- rhombohedral BaTiO3 [R3m], +3% biaxial strain in the (0001) plane, other dimensions held: PBE average ε∞ 5.152, isotropically averaged refractive index n(λ → ∞) 2.270, birefringence (ne − no) -0.208; vs observed: unstrained BaTiO3 (P4mm): electronic permittivity = 5.8 (from n squared), size of the birefringence = 0.097 (single crystal, at 450 nm); unstrained BaTiO3 (perovskite): refractive index = 2.4 (single crystal, n0)
- SnPtS4, sheet: PBE0@PBE calculated bandgap energy 2.78 eV
- MnFePtNi [Pmm2], -1.5% biaxial strain in the (001) plane, other dimensions held: PBEsol net spin moment 0.00 μB/atom
- Al3As2Sb [P3m1]: r2SCAN CBM effective mass 0.21 m_0
- Pt5PdGe2Si [#38], at 9 GPa: r2SCAN+rVV10 N(E) within ~0.2 eV of EF 0.201 states/eV per atom
- γ-InSe [R3m]: HSE06 calculated minimum direct energy gap 1.016 eV; vs observed: smallest direct gap = 1.35 eV (rhombohedral)
- MgZnSe2 [#156]: RPBE+D3 CBM effective mass 0.14 m_0
- Zr3Ta5C8 [#166]: MACE-MPA-0 (machine-learned potential) isotropic shear modulus μ (Hill approximation) 216.1 GPa, E_VRH 536.0 GPa, stiffness matrix element C11 615.3 GPa, stiffness matrix element C12 188.8 GPa, stiffness matrix element C13 218.8 GPa, stiffness matrix element C33 610.3 GPa
- orthorhombic lanthanum dititanate [#36]: LDA calculated minimum direct energy gap 2.902 eV; vs observed: La2Ti2O7 (monoclinic perovskite, P21): band gap = 3.8 eV
- VW [Cmmm], -1% biaxial strain in the (001) plane: revPBE DOS at EF 0.982 states/eV per atom, mean Fermi speed 4.620 10⁵ m/s, strain energy per atom 3.364 meV/atom, mean in-plane stress σ∥ (positive = tensile) -3.641 GPa
- SnPtTe4 [#10], -1% uniaxial strain along [010]: rev-vdW-DF2 N(E) within ~0.2 eV of EF 0.362 states/eV per atom
- GeSi3 [#160], +1.5% biaxial strain in the (0001) plane, other dimensions held: HSE06@PBE calculated bandgap energy 1.03 eV
- Bi3SbTe6, isolated sheet, +1% uniaxial strain along a shortest lattice vector: r2SCAN cell parameter a 4.412 angstrom, b-axis lattice constant 7.573 angstrom, average nearest-neighbour interatomic distance 3.061 angstrom, distance between the outermost atomic planes 7.494 angstrom, distance from tellurium to the closest atom in its first coordination shell 2.943 angstrom, d_max from Te to its first coordination shell 3.307 angstrom
- CoAgGa [P3m1], no spin: PBE average volume per atom 14.7 Å3/atom
- SnTiS2Se2 [#156], +1% biaxial strain in the (0001) plane, other dimensions held: B3LYP (remark: doubtful: the step to a band edge, which was taken from another method's bands, may not hold here) calculated minimum direct energy gap 1.469 eV
- BaSrMn2O5 [Pmc21], no spin: PBEsol calculated bandgap energy 0.00 eV